{"compound": "YSc4S4", "space_group": "C2/m", "method": "r2SCAN meta-GGA", "absorptive part of the interband relative permittivity at 3 eV": 3.7, "absorptive part of the interband relative permittivity at 5 eV": 4.0}
{"compound": "Zr3S", "space_group": "Cmcm, no. 63", "method": "r2SCAN meta-GGA", "stiffness matrix element C11 [GPa]": 205, "stiffness matrix element C12 [GPa]": 64.7, "stiffness matrix element C13 [GPa]": 109, "stiffness matrix element C22 [GPa]": 195, "stiffness matrix element C23 [GPa]": 91.7, "stiffness matrix element C33 [GPa]": 181}